DFT results

Crystal  Symmetry  Case  Theory  Remark  Result
amorphous In-Ga oxide (In:Ga = 1:1)  -  O atom (bonded to 1 In and 2 Ga; 3.63 Å from the defect) at interstitial H (charge -1; as H on metal; nearest metals In at 1.8 Å, Ga at 2.7 Å, In at 2.8 Å, Ga at 2.9 Å and Ga at 3.1 Å)  DFT (r2SCAN)  not checked against measurements; a learned potential made the glass; usually not the lowest form at this charge; without the cell's charged background, about 0.2 eV higher per unit of positive charge; with the core hole its sign may differ  initial-state O 1s binding-energy shift (relative to its element's mean in the defect-free film) 0.25 eV; initial-state O 1s binding-energy shift (relative to the same atom without the defect) -0.06 eV
HfO2:Zr (antipolar Pbca, 50% of cation sites, adjacent cation planes ⊥ polar-phase b filled sequentially)  -  stress-free, Hf16Zr16O64 cell  DFT (LDA)  -  computed band gap (counting any defect levels) 4.02 eV
Cu(111) (clean surface)  -  surface Cu atom (bonded to 9 Cu, and to 2 Si of the adsorbate; 0.1 Å above the adsorbate-free surface's top heavy atom; one of 2 alike) beside intact adsorbed Si3H8, coverage 1.14 per nm²  PBEsol ΔSCF on r2SCAN+rVV10 geometries  its lab check passed, but had no case like this; partly dissociated, with a bond stretched by over 18%  core-level Cu 2p3/2 binding energy (from the Fermi level, calibrated to one measured line) 933.43 eV; core-level Cu 2p3/2 binding-energy shift (relative to the substrate's own line) 0.62 eV
fourth transition state in the aqueous cleavage of the Ti-O bond of Ti(OH)3-OTi(OH)3 (a cluster model of TiO2) by H3PO4  -  3 further explicit waters, etchant at 1 mol/L, a path on which the metal first binds the new group; at this point: Ti-O breaks  B3LYP-D4/C-PCM  -  Ti-O distance (bond to the leaving group) 3.115 Å; magnitude of the imaginary frequency 52 cm-1
gas-phase reaction Ru(acac)2(cod) → Ru(acac)2 + cod  -  acac: acetylacetonato, cod: 1,5-cyclooctadiene  r2SCAN-D4//PBE0-D3(BJ)  not checked against measurements  bond dissociation enthalpy at 298 K 234.9 kJ/mol
Si(100)-(2×1), with one H on each dimer atom  -  band of the rock of CH3 bonded to C (mixed with the C-C stretch of CH3 bonded to C; N-C stretch of CH3 bonded to N; the 3rd highest in wavenumber of 4 such; one mode per cell) at the reacting site after the step Si-H* + Hf(NEtMe)4 → Si-Hf(NEtMe)3* + HNEtMe, 1.2 nm² cell  rev-vdW-DF2  the product may have lower forms  harmonic wavenumber 983 cm-1
uncovered Mo(110) surface  -  reaction OMe* → H2C=O* + H* (ligand's decomposition on a metal; following MeOH → OMe* + H), 1.12 nm² cell  r2SCAN+rVV10  -  Bader charge of the reacting C atom at the transition state 0.38 e; Bader charge of the reacting O atom at the transition state -1.20 e; Bader charge of the reacting H atom at the transition state -0.18 e
a 4-atom Al cluster on bare GaN(10-10)  -  lowest form found, unreacted with the surface  HSE06+D3(BJ)//r2SCAN+rVV10  the same calculation in r2SCAN+rVV10 missed its lab check; the program warned about an electronic state  binding energy per atom against isolated adatoms (positive if bound) 0.63 eV; binding energy per atom against free atoms (positive if bound) 3.67 eV; energy to split into adsorbed clusters of 2 and 2 atoms 1.18 eV
monoclinic ZrO2  P21/c  Na on Zr's site  hybrid DFT (HSE06)  -  highest stable charge 1 e; lowest stable charge -3 e
amorphous Si3N4 surface with 4.3 F/nm² and 4.3 NH/nm²  -  etch step (*N)3SiF + HCl(g) → (*N)2SiClF + *NH (HCl breaking the Si-N back bond), at the Si that starts bonded to F at 1.58, N at 1.73, N at 1.77 and N at 1.80 Å, whose 1.77 Å bond breaks, 1.16 nm² cell  r2SCAN+rVV10  this method missed its lab check on barriers; a higher saddle may lie on the way; its edge-sharing tetrahedra may be unusually reactive; one patch of a glass that a learned potential made; one site of one small amorphous model; the saddle covers only a later part of the step; the saddle covers only part of the step; the surface is metastable, as it has a lower form  reverse barrier 0.54 eV
monoclinic Ga2O3  -  Na_Ga, charge -1, spin 1/2, on the Ga site with 6 O at a mean 2.00 Å, about C1 symmetry, nucleus: Ga with 6 O at 1.94 to 2.07 Å, 4.45 Å from the atom with the most spin  r2SCAN on HSE06 geometries  the isotropic part lacks core polarization; in a test radical the isotropic part was over 25% off the all-electron value  isotropic ⁶⁹Ga hyperfine coupling a -10.0 MHz; axial ⁶⁹Ga hyperfine coupling b (A∥ = a + 2b) 0.92 MHz
cristobalite-like GeSe2  I-42d  interstitial Al  DD-RSH-CAM  this charge state isn't settled  distance from the Al atom to its nearest neighbour, Se (charge +3) 2.45 Å; distance from the Al atom to its nearest neighbour, Se (charge +2) 2.37 Å; distance from the Al atom to its nearest neighbour, Se (charge +1) 2.41 Å; distance from the Al atom to its nearest neighbour, Se (charge 0) 2.38 Å; distance from the Al atom to its nearest neighbour, Se (charge -1) 2.28 Å; distance from the Al atom to its nearest neighbour, Se (charge -2) 2.31 Å
CH3-terminated α-cristobalite SiO2(101) (4.9 Si-CH3/nm²)  -  surface Si atom (bonded to 3 O, and to F of the adsorbate; 2.3 Å below the adsorbate-free surface's top heavy atom) beside reacted F2 (split into CH3F (with CH3 from the slab, with no bond to the surface) and F (on Si)), coverage 0.61 per nm²  r2SCAN+rVV10  other products may be lower  shortest bond length Si-O 1.60 Å; longest bond length Si-O 1.61 Å; bond length Si-F (to the adsorbate) 1.59 Å
hydroxylated m-HfO2(-111) with 2.3 terminal and 2.3 bridging OH groups per nm²  -  band of the skeletal bend at W bonded to five F and two O (mixed with the skeletal bend at Hf bonded to F and six O; the 3rd highest in wavenumber of 3 such; one mode per cell) at the reacting site after the step O-H* + WF6 → O-WF5* + HF, 1.3 nm² cell  DFT (PBEsol)  such values missed their lab check in r2SCAN+rVV10; the product may have lower forms; less sure, as it couples to atoms that were held  harmonic wavenumber 312 cm-1
amorphous Al2O3 with 7.2 OH per nm²  -  reaction OH* + iPrOH → OiPr* + H2O (iPrOH = isopropanol), 1.11 nm² cell, gas at 10 Pa  transition-state theory on rev-vdW-DF2//r2SCAN+rVV10  this method missed its lab check on sticking probabilities; one patch of a glass that a learned potential made; the slab has a lower form  Arrhenius activation energy of the reaction from the adsorbed state (250 °C) 0.86 eV; log10 of the rate constant of the reaction from the adsorbed state in s⁻¹ (250 °C) 3.9; log10 of the reverse rate constant in s⁻¹ (250 °C) 7.9; log10 of the reaction probability per collision (250 °C) -3.8
MoP  P-6m2, no. 187  freestanding (10-10) thin film (t = 1.12 nm), 8 atomic layers, unlike faces with the top one P-terminated, with 9.7 Cl atoms/nm² adsorbed in an ordered layer on the top face, 300 K, current along [0001]  PBEsol + non-self-consistent spin-orbit coupling on rescaled r2SCAN geometries  not checked against measurements; the adsorbed atoms are so close that they probably repel and overlap  ballistic conductance per width 7.26 G₀/nm; ballistic conductance per cross-sectional area 0.505 ×10¹⁵ S/m²; ratio to the bulk's ballistic conductance per area 0.667; ratio to the bulk's conductivity (at the same constant relaxation time) 0.386; ratio to the clean film's ballistic conductance (along the same crystal direction) 0.847
silicon–phosphorus neutral-atom pair in isolation  -  lowest electronic state found, classical scattering by the repulsive part of the potential, by centre-of-mass energy  scalar-relativistic r2SCAN  not checked against measurements  momentum-transfer cross section (at 100 eV) 2.88 Å²; momentum-transfer cross section (at 300 eV) 1.52 Å²; momentum-transfer cross section (at 1000 eV) 0.702 Å²; momentum-transfer cross section (at 3000 eV) 0.282 Å²
indium zinc oxide (amorphous, 1 In per 5 Zn)  -  Zn atom (bonded to 4 O; 2.93 Å from the defect) at an O vacancy holding two H (charge 0; as two H on metals; the missing O was bonded to 1 In and 3 Zn; nearest metals Zn at 2.0 Å, Zn at 2.1 Å, In at 2.4 Å, Zn at 2.6 Å and Zn at 2.6 Å)  DFT (r2SCAN)  such values missed their lab check; a learned potential made the glass  quadrupole coupling C_Q of ⁶⁷Zn 16.5 MHz; field-gradient asymmetry η 0.83
bare W(110) slab  -  reaction MoOCl4 → MoOCl3* + Cl* at a full inhibitor layer of (dimethylamino)trimethylsilane (bound by SiMe3(NMe2) → SiC5H14N* + ½ H2; 2.0 per nm²), 1.48 nm² cell, gas at 10 Pa  transition-state theory on r2SCAN+rVV10  not checked against measurements; other bonds change too; the inhibitors move aside, over an unknown barrier; the product can fall back, so it assumes a further step that takes 1 s; with estimated vibrations  log10 of the net rate per site in s⁻¹, ignoring competing reactions (250 °C) 1.1; log10 of the net rate per site in s⁻¹, ignoring competing reactions (400 °C) 0.9; log10 of the net rate per site in s⁻¹, ignoring competing reactions (550 °C) 0.7
Ru(0001) (clean surface)  -  N atom (in C6H18N3Si; bonded to 2 C and Si, and to Ru of the surface; one of 2 alike) of reacted SiH(NMe2)3 (split into C6H18N3Si (on Ru) and H (on Ru)), coverage 0.99 per nm²  r2SCAN ΔSCF on r2SCAN+rVV10 geometries  its lab check passed, but had no case like this; other products may be lower  core-level N 1s binding energy (from the Fermi level, calibrated to one measured line) 399.05 eV
atomic I adsorbed on Al-terminated θ-CuAl2(001) precovered with 10.9 Al per nm²  -  1.46 nm² cell  rev-vdW-DF2  -  net Bader charge on the adsorbate -0.71 e; work function change on adsorption -0.01 eV; highest harmonic wavenumber of the adsorbate 110 cm-1
gaseous SiF2Cl2  -  name: dichlorodifluorosilane  binary-encounter-Bethe (BEB) theory on Hartree-Fock orbitals with an ωB97M-V threshold  not checked against measurements  total electron-impact ionization cross section at 15 eV 0.407 Å²; total electron-impact ionization cross section at 20 eV 2.10 Å²; total electron-impact ionization cross section at 30 eV 5.24 Å²; total electron-impact ionization cross section at 50 eV 8.26 Å²; total electron-impact ionization cross section at 70 eV 9.19 Å²; total electron-impact ionization cross section at 100 eV 9.30 Å²
[Al(H2NSO3)(H2O)5]2+ (solvent: water)  -  octahedral, singlet, ligand bound by 1 sulfuryl O; ligand, in any protonation state: sulfamate  B3LYP-D4/C-PCM with 12 explicit outer waters  -  mean bond length from Al to the ligand's sulfuryl O 1.917 Å; mean bond length from Al to water 1.903 Å; number of hydrogen bonds donated to the outer waters 9; number of hydrogen bonds accepted from the outer waters 1
reaction HF + SiH(OH)2(SiH3) → SiHF(OH)2 + SiH4 in aqueous solution  -  undissociated molecules at 1 mol/L in pure water, no explicit solvent  LC-ωPBE-D3(BJ)/SMD//B3LYP-D4  checked against only a few measurements; the continuum hydrates HF too weakly  Gibbs energy of reaction at 25 °C -153.0 kJ/mol